First-principles data

1. rhombohedral Pt in R-3m, (0001) biaxial strain, ε = -1%: MS2 electronic DOS in a window of about ±0.2 eV centered on the Fermi energy 1.608 states/eV per atom, average Fermi velocity 4.073 10⁵ m/s
2. tetragonal Ca2 Sb2 Sr2 Te1 in I4/mmm: BEEF-vdW CBM effective mass 0.10 m_e
3. monoclinic Cd6 S4 Se1 Te1 in Cm: r2SCAN+rVV10 CBM effective mass 0.12 m_e
4. cubic U1 V2 in Fd-3m, +4.5% [001] uniaxial strain: r2SCAN+SOC electronic DOS in a window of about ±0.2 eV centered on the Fermi energy 1.855 states/eV per atom, strain energy 16.22 meV/atom, axial stress under uniaxial loading (tensile positive) 6.804 GPa